SrAg₂Si₂ (space group No. 139), (101) face, terminated by half a layer of Sr over Ag | r²SCAN | tensile surface stress averaged over directions 0.5 N/m